When the complex formed by a titanium atom occupying a hafnium lattice site and a nitrogen atom occupying an oxygen lattice site (TiHf–NO) in monoclinic HfO2 (charge -1, on the O site with 4 Hf at 2.14 to 2.25 Å, atom: Hf with 6 O at 2.04 to 2.25 Å and 1 N at 2.16 Å, 2.2 Å from the defect) is calculated with HSE06 ΔSCF on r²SCAN geometries (remark: such values missed their lab check, which had only other elements; the frozen core may make Hf's shifts 10 to 20% too large), the Hf 4f binding energy shift with respect to the pristine bulk is -0.61 eV.